Calculated properties

| formula | space group | system | method | remark | result |
|---|---|---|---|---|---|
| ZnSe | F-43m | N_Se at the Zn core of the 30° Shockley partial dislocation, Burgers vector 1/6⟨112⟩, line along ⟨110⟩, glide plane (111), core structure: glide set, unreconstructed, one defect per 16.0 Å of line | dielectric-dependent r²SCAN hybrid on r²SCAN geometries | the same calculation in r2SCAN missed its lab check in Si; includes the potential of a charged line, which depends on the cell | defect–dislocation interaction energy at defect charge q = -1, with attraction counted as positive 0.87 eV |
| GaAs | F-43m | Sn on Ga's site at the perfect screw dislocation, Burgers vector 1/2⟨110⟩, line along ⟨110⟩, core structure: glide set, reconstructed with a double period, one defect per 16.0 Å of line | HSE06 on r²SCAN geometries | the same calculation in r2SCAN missed its lab check in Si | defect–dislocation binding energy at EF = EV + 0.17 eV, positive for attraction 0.48 eV; defect–dislocation binding energy at EF = EV + 1.16 eV, positive for attraction 1.01 eV |
| AlN | P63mc | N-site O at an a-type TED, Burgers vector 1/3⟨11-20⟩, line along [0001], glide plane (1-100), core structure: 4 ring, one defect per 10.0 Å of line | r²SCAN | this method missed its lab check in Si; the clean core has a lower form, which was corrected for | defect–dislocation binding energy at EF = EV + 0.56 eV, positive for attraction 1.35 eV; defect–dislocation binding energy at EF = EV + 3.09 eV, positive for attraction 1.89 eV |
| Si | Fd-3m | Ru_Si at the 90° Shockley partial, Burgers vector 1/6⟨112⟩, line along ⟨110⟩, glide plane (111), core structure: glide set, with the double-period reconstruction, one defect per 15.4 Å of line | r²SCAN | this method missed its lab check | defect–dislocation binding energy at EF = EV + 0.07 eV, positive for attraction 0.21 eV; defect–dislocation binding energy at EF = EV + 0.59 eV, positive for attraction 0.45 eV |
| Nb | Im-3m | Bi on Nb's site at the 1/2⟨111⟩ screw dislocation, Burgers vector 1/2⟨111⟩, line along ⟨111⟩, one defect per 8.5 Å of line | r²SCAN on PBEsol geometries | this method missed its lab check in other metals; only the best place tried, as it's hardly bound or is repelled | Eb to the dislocation, positive if attractive -0.11 eV |
| InP | F-43m | S_P at the P core of the Lomer edge dislocation, Burgers vector 1/2⟨110⟩, line along ⟨110⟩, glide plane (001), core structure: 5/7 ring, one defect per 16.7 Å of line | HSE06 on r²SCAN geometries | the same calculation in r2SCAN missed its lab check in Si; includes the potential of a charged line, which depends on the cell; the crystal between the cell's cores is strongly sheared | defect–dislocation interaction energy at defect charge q = +1, with attraction counted as positive 0.19 eV |
| GaSb | F-43m | interstitial oxygen at the 90° Shockley partial with an gallium core, Burgers vector 1/6⟨112⟩, line along ⟨110⟩, glide plane (111), core structure: glide set, with the double-period reconstruction, one defect per 17.3 Å of line | HSE06 on r²SCAN geometries | the same calculation in r2SCAN missed its lab check in Si; an electronic state is unsure | defect–dislocation interaction energy at defect charge q = 0, with attraction counted as positive 1.08 eV |
| Mo | Im-3m | Sb on Mo's site at the ⟨100⟩ edge dislocation, Burgers vector ⟨100⟩, line along ⟨011⟩, glide plane (011), one defect per 8.9 Å of line | r²SCAN on PBEsol geometries | this method missed its lab check in other metals | Eb to the dislocation, positive if attractive 1.48 eV |
| SiC | F-43m | Ge on Si's site at the C core of the Lomer edge dislocation, Burgers vector 1/2⟨110⟩, line along ⟨110⟩, glide plane (001), core structure: 5/7 ring, one defect per 12.3 Å of line | dielectric-dependent r²SCAN hybrid on r²SCAN geometries | the same calculation in r2SCAN missed its lab check in Si; the crystal between the cell's cores is strongly sheared | defect–dislocation interaction energy at defect charge q = 0, with attraction counted as positive 0.60 eV |
| Ta | Im-3m | Re substituting for Ta at a ⟨100⟩ edge dislocation, Burgers vector b = ⟨100⟩, ξ = ⟨011⟩, glide on (011), linear defect density of 1 per 9.3 Å | GGA-PBEsol | the same calculation in r2SCAN missed its lab check | Eb to the dislocation, positive if attractive 0.32 eV |
| GaP | F-43m | Li interstitial at the Ga core of the perfect 60° dislocation, Burgers vector 1/2⟨110⟩, line along ⟨110⟩, glide plane (111), core structure: glide set, with a 5/7 ring and a single period, one defect per 15.4 Å of line | HSE06 on r²SCAN geometries | the same calculation in r2SCAN missed its lab check in Si; the core shifts or is rebuilt, so it depends on the defects' spacing; includes the potential of a charged line, which depends on the cell | defect–dislocation binding energy at EF = EV + 0.28 eV, positive for attraction -0.01 eV; defect–dislocation binding energy at EF = EV + 1.51 eV, positive for attraction 0.86 eV |
| GaN | P63mc | interstitial N at the perfect basal screw dislocation, Burgers vector 1/3⟨11-20⟩, line along ⟨11-20⟩, core structure: shuffle set, in the middle of a six-membered ring, one defect per 12.7 Å of line | r²SCAN | this method missed its lab check in Si | binding energy to the dislocation (positive = attractive) for a mid-gap Fermi level, charge state 0 at the core and +1 in the bulk 2.63 eV; defect–dislocation interaction energy at defect charge q = +1, with attraction counted as positive 2.10 eV; defect–dislocation interaction energy at defect charge q = 0, with attraction counted as positive 2.93 eV; defect–dislocation interaction energy at defect charge q = -1, with attraction counted as positive 3.71 eV |
| BP | F-43m | interstitial copper at the 30° Shockley partial with an boron core, Burgers vector 1/6⟨112⟩, line along ⟨110⟩, glide plane (111), core structure: glide set, with its core atoms paired along the line, one defect per 12.8 Å of line | dielectric-dependent r²SCAN hybrid on r²SCAN geometries | the same calculation in r2SCAN missed its lab check in Si; includes the potential of a charged line, which depends on the cell | defect–dislocation interaction energy at defect charge q = +1, with attraction counted as positive 1.95 eV |
| AlAs | F-43m | Fe_Al at the As core of the 30° Shockley partial dislocation, Burgers vector 1/6⟨112⟩, line along ⟨110⟩, glide plane (111), core structure: glide set, with its core atoms paired along the line, one defect per 16.1 Å of line | r²SCAN | this method missed its lab check in Si; includes the potential of a charged line, which depends on the cell | defect–dislocation binding energy at EF = EV + 0.69 eV, positive for attraction 0.34 eV; defect–dislocation binding energy at EF = EV + 1.05 eV, positive for attraction 0.64 eV |
| Ag | Fm-3m | Ag-site Ga impurity at the edge dislocation (b = 1/2⟨110⟩), 1/2⟨110⟩(111) slip system, dislocation line along ⟨112⟩, one defect every 9.9 Å along the dislocation | RPBE on PBEsol geometries | the same calculation in r2SCAN missed its lab check | Eb to the dislocation, positive if attractive 0.12 eV |
| Ir | Fm-3m | Cr solute substituting for Ir at the 60° dislocation with Burgers vector 1/2⟨110⟩, 1/2⟨110⟩(111) slip system, dislocation line along ⟨110⟩, one defect every 8.1 Å along the dislocation | r²SCAN on PBEsol geometries | this method missed its lab check in other metals | Eb to the dislocation, positive if attractive 0.25 eV |